{"formula": "α-cristobalite SiO2(101) with 4.9 single silanols per nm²", "case": "reaction O-AlMe2* + O3 → O-AlMe(OOOMe)* (oxidant's insertion; following O-H* + AlMe3 → O-AlMe2* + CH4; the grafted Al is bonded to one O and one OH of the surface), 1.63 nm² cell", "xc": "transition-state theory on RPBE//r²SCAN+rVV10", "remark": "not checked against measurements; a barrierless path may exist; a lower path may exist; one determinant describes ozone poorly; the surface has already gained unpaired spins", "log10 of the rate constant of crossing the barrier in s⁻¹ (from the adsorbed state, 100 °C)": 10.3, "log10 of the rate constant of crossing the barrier in s⁻¹ (from the adsorbed state, 200 °C)": 10.7, "log10 of the rate constant of crossing the barrier in s⁻¹ (from the adsorbed state, 300 °C)": 10.9, "log10 of the rate constant of crossing the barrier in s⁻¹ (from the adsorbed state, 400 °C)": 11.0}
{"formula": "amorphous In-Zn-O with In:Zn = 1:3", "case": "O atom (neighbours Zn at 1.84 Å (which has 4 O), Zn at 1.84 Å (4 O), In at 2.11 Å (4 O); H at 2.26 Å; 2.26 Å from the defect) at an O vacancy with one H 4.1 Å away (charge -1; as H on metal; the missing O was bonded to 1 In and 3 Zn; the metals nearest to the vacant site are In at 1.4 Å, Zn at 1.8 Å, Zn at 2.1 Å, Zn at 2.7 Å and Zn at 3.3 Å)", "xc": "r²SCAN ΔSCF", "remark": "not checked against measurements; a learned potential made the glass; it may ionize in a larger cell; metals trap two of the electrons, and in HSE06 such forms are almost never as stable as charge +1; without the cell's charged background, about 0.2 eV higher per unit of positive charge", "core-level O 1s binding-energy shift (relative to its element's mean in the defect-free film) [eV]": -1.17}
{"formula": "an N dangling bond (backed by two Si) with O in place of the N near the interface of Si3N4 on the polar faces of Al0.25Ga0.75N", "case": "1.8 Å into the amorphous Si3N4 from interface 2, the N face, (000-1), of Al0.25Ga0.75N against Si3N4", "xc": "TASK", "remark": "one site in one model; a metastable level in HSE06; a nearby site is lower; a lower state of another sort isn't counted; the defect moves or rebonds away from this site; the same calculation in HSE06 missed its lab check", "transition level above valence band of Al0.25Ga0.75N (-1/-2) [eV]": 1.72}
{"formula": "gaseous Rh(NH3)", "case": "name: amminerhodium", "xc": "CCSD(T)//ωB97X-D3(BJ)", "remark": "not checked against measurements; spin-contaminated", "adiabatic electron affinity (the anion is in loosely held pieces) [eV]": 0.52}
{"formula": "pristine (100) facet of Cu", "case": "ordered monolayer of the alcohol C18H38O (R-OH → RO* + ½ H2, R = octadecyl), coverage 4.51 molecules nm⁻², 2 per surface cell", "xc": "r²SCAN+rVV10 on rev-vdW-DF2 geometries", "remark": "not checked against measurements", "reaction energy per molecule (from the uncoated surface and the gas, negative if favourable) [eV]": -2.09, "work function of the uncoated surface [eV]": 4.65}
{"formula": "bare InP(110) surface", "case": "reaction Si2Cl6 → SiCl3* + SiCl3* (dissociative adsorption; SiCl3 = trichlorosilyl), cell cross-section 1.47 nm² parallel to the surface", "xc": "RPBE//r²SCAN+rVV10", "remark": "not checked against measurements", "reaction energy (from the separated reactants to the product) [eV]": -0.04}
{"formula": "a-HfO2-coated WSe2 monolayer", "case": "Se atom (bonded to 3 W at 2.49 to 2.50 Å; 3.5 Å from the defect's centre; 1.4 Å into the monolayer WSe2 from the other interface) at a Se vacancy (charge 0; 1.6 Å into the monolayer WSe2 from the interface) in a stack", "xc": "PBEsol ΔSCF on HSE06+D3(BJ) geometries", "remark": "atoms' shifts narrowly missed their lab check; one small model of the interface", "core-level Se 3d binding-energy shift (relative to the same atom without the defect) [eV]": -0.09, "initial-state part of the Se 3d shift (relative to the same atom without the defect) [eV]": -0.09, "final-state (screening) part of the Se 3d shift (relative to the same atom without the defect) [eV]": 0.00}
{"formula": "O vacancy with 2 N in place of 2 O beside it near the interface of orthorhombic HfO2(100) on amorphous SiO2", "case": "0.7 Å beyond interface 1, inside orthorhombic HfO2", "xc": "HISS", "remark": "one site in one model; shallow levels aren't counted; involves a charge at which two N have bonded as N2 or its anion; the defect moves or rebonds away from this site; includes a wider rearrangement of the stack; its depth differs with its charge", "stable charge with the Fermi level at the VBM of orthorhombic HfO2 [e]": 6, "stable charge with the Fermi level at the CBM of orthorhombic HfO2 [e]": -2}
{"formula": "atomic I adsorbed on Al/Cu-terminated θ-CuAl2(101)", "xc": "r²SCAN+rVV10//rev-vdW-DF2", "remark": "the same calculation in rev-vdW-DF2 missed its lab check on binding energies", "harmonic free energy of adsorption at 10 Pa (200 °C) [eV]": -2.03, "harmonic free energy of adsorption at 10 Pa (300 °C) [eV]": -1.82, "harmonic free energy of adsorption at 10 Pa (400 °C) [eV]": -1.62}
{"formula": "iridium (100) substrate carrying an adsorbed layer of atomic silicon", "case": "1.19 nm² of surface per periodic cell", "xc": "rev-vdW-DF2", "work function (6.7 per nm²) [eV]": 4.82, "mean Bader charge per adsorbate (6.7 per nm²) [e]": 0.90, "work function (10.1 per nm²) [eV]": 5.05, "mean Bader charge per adsorbate (10.1 per nm²) [e]": 0.71, "work function (16.8 per nm²) [eV]": 4.64, "mean Bader charge per adsorbate (16.8 per nm²) [e]": 0.58}
{"formula": "hydroxyl-terminated wurtzite ZnO(0001) with bridging OH at a surface density of 5.6 nm⁻²", "case": "Cl atom (in Cl2HSi; bonded to Si; Cl-Si 2.11 Å) of reacted SiHCl3 (split into Cl2HSi (on O) and Cl (on Zn)), adsorbate coverage of 0.92 per nm²", "xc": "HSE06 ΔSCF on r²SCAN+rVV10 geometries", "remark": "its lab check passed, but had no case like this; the slab has an unscreened polarization field; the slab's own field lowers the top's lines by roughly 0.2 eV against the substrate's; other products may be lower", "core-level Cl 2p3/2 binding energy (from the vacuum level of the adsorbate-free surface, calibrated to one measured line) [eV]": 203.34}
{"formula": "bimolecular gas-phase exchange NbI5 + SiH(CH3)3 → NbHI4 + SiI(CH3)3", "xc": "ωB97X-D3(BJ)", "Nb-I distance (reacting bond in the first reactant) [Å]": 2.60, "Nb-I Mayer bond order (reacting bond in the first reactant)": 1.27, "Hirshfeld charge on the Nb in the first reactant [e]": 0.46, "Si-H distance (reacting bond in the second reactant) [Å]": 1.49, "Si-H Mayer bond order (reacting bond in the second reactant)": 0.94, "Hirshfeld charge on the Si in the second reactant [e]": 0.36}
{"formula": "non-crystalline La2Si2O7", "case": "one H2O molecule, deepest energy well in a single cell, centered 1.77 Å from the closest atom of the undisturbed matrix, with a closest contact of 1.46 Å between H and O", "xc": "rev-vdW-DF2 on r²SCAN+rVV10 geometries", "remark": "not checked against measurements; a learned potential made the glass; bonds of the glass change; for the intact gas, which may also react with the glass; the energy may include a settling of the glass; a lower site may be missing", "solution energy (from the free gas, negative if bound) [eV]": -0.70}
{"formula": "transfer of one hydrogen atom from SiH3Cl* to the surface, leaving SiH2Cl*, on CoSi(100) (Co/Si-terminated, 3.4 preadsorbed CH2CHCH2/nm²)", "case": "1.17 nm² of surface per periodic cell", "xc": "optB88-vdW//rev-vdW-DF2", "remark": "not checked against measurements; the layer rearranges into a higher form than its reference, and a lower one may exist; it may split as it lands", "reaction energy (each species adsorbed separately) [eV]": -0.32}
{"formula": "the gas-phase ion-pair formation e⁻ + YCl2(NiPr2) → YCl2⁻ + NiPr2⁺ (rearranged) + e⁻", "xc": "r²SCAN-D4//ωB97X-D3(BJ)", "remark": "not checked against measurements", "thermochemical threshold energy at 0 K [eV]": 7.29}
{"formula": "intermetallic CuZn", "sg": "Pm-3m", "case": "under (110)[1-11] shear, all other stress components relaxed", "xc": "PBEsol", "remark": "the same calculation in r2SCAN missed its lab check; so low a stress is rough, and there may be a later peak", "ideal shear strength (first peak of the true stress) [GPa]": 0.48}
{"formula": "non-crystalline GeSe", "case": "reaction Ge-Se + HF → Ge-F + H-Se of one molecule with one Ge-Se bond, for a representative 2.4 Å Ge–Se bond, attacked Ge coordinated by 2 Se and 2 Ge, leaving Se by 2 Ge, Ge–Se–Ge angle 96°", "xc": "r²SCAN on r²SCAN+rVV10 geometries", "remark": "the same calculation in r2SCAN+rVV10 missed its lab check on reaction energies; a learned potential made the glass; the attacked bond doesn't fully break", "reaction energy (from the free gas and the empty glass, negative if favourable) [eV]": 0.75}
{"formula": "amorphous Ga-Zn oxide (Ga:Zn = 1:2)", "case": "O atom (bonded to 3 Ga; 3.24 Å from the defect) at interstitial H (charge -1; as a hydroxyl; nearest metals Ga at 2.3 Å, Ga at 2.5 Å, Ga at 2.5 Å, Zn at 3.0 Å and Zn at 3.5 Å)", "xc": "LAK on r²SCAN geometries", "remark": "such values missed their lab check; a learned potential made the glass; metals trap two of the electrons, and in HSE06 such forms are almost never as stable as charge +1", "quadrupole coupling C_Q of ¹⁷O [MHz]": 5.65}
{"formula": "gas-phase oxidative addition Ir(EtCp)(CO) + CH3OH → IrH(CH3O)(EtCp)(CO)", "xc": "PW6B95-D3(BJ)//ωB97X-D3(BJ)", "remark": "the same calculation in ωB97M-V missed its lab check on activation energies; strong spin-orbit coupling is left out", "activation enthalpy at 298 K (from separated reactants, singlet path) [kJ/mol]": -38.1}
{"formula": "SiH4 adsorbed on Si-terminated tetragonal MoSi2(112) precovered with 9.7 F per nm²", "case": "1.24 nm² cell", "xc": "rev-vdW-DF2", "remark": "the surface itself rearranges; may include a further rebuilding of the surface", "net Bader charge on the adsorbate [e]": 0.07, "work function change on adsorption [eV]": -0.26, "highest harmonic wavenumber of the adsorbate [cm-1]": 2207}
{"formula": "AlN(10-10) fully covered with Al–OH and N–H groups (one adsorbate per top-layer Al or N)", "case": "band of the bend of OH bonded to Al (mixed with the Al-O stretch of OH bonded to Al; one mode per cell) at the reacting site after the step O-H* + Hf(NMe2)4 → O-Hf(NMe2)3* + HNMe2, cell covering 0.9 square nanometres", "xc": "PBEsol", "remark": "not checked against measurements; the product may have lower forms; rough, from few k-points", "infrared intensity (per cell, summed over both in-plane directions) [km/mol]": 94}
{"formula": "bare TiN(100)", "case": "band of the C-H stretch of CH3 bonded to Si (2 modes per cell) at the reacting site after the step SiMe3Cl → SiMe3* + Cl*, 1.2 nm² cell", "xc": "r²SCAN+rVV10", "remark": "the product may have lower forms", "mean length of the stretching bonds [Å]": 1.097, "Cartesian force constant between the bond's two atoms (along the bond) [eV/Å²]": 29.4}
{"formula": "aqueous oxidation of the Si-H bond of SiH2(SiH3)-H (a cluster model of silicon) by H2O2 with HCl", "case": "3 extra waters included explicitly, relative to the preassociated etchant at 1 M, single-step oxidation path", "xc": "DLPNO-CCSD(T)/CBS//B3LYP-D4 plus ωB97M-V/SMD solvation", "remark": "this method missed its lab check", "Gibbs energy of the reactant complex relative to the separated reactants (25 °C) [kJ/mol]": 31.8, "Gibbs energy of the transition state relative to the separated reactants (Si-O forms, H-O forms, Si-H breaks, O-O breaks and H transfer, 25 °C) [kJ/mol]": 131.4, "Gibbs energy of the product complex relative to the separated reactants (25 °C) [kJ/mol]": -413.1}
{"formula": "otherwise H-covered 2×1 surface of 3C-SiC(001)", "case": "reaction N2(g) → N2* (addition to dangling bonds; one N atom bonds to each site) at the two atoms of one dimer (bare Si and bare Si), cell cross-section 1.52 nm² parallel to the surface", "xc": "r²SCAN+rVV10", "remark": "this method missed its lab check on barriers; no saddle was found", "activation barrier (from the adsorbed state) [eV]": 0.67, "overall barrier (largest rise from any state to a later one) [eV]": 0.67}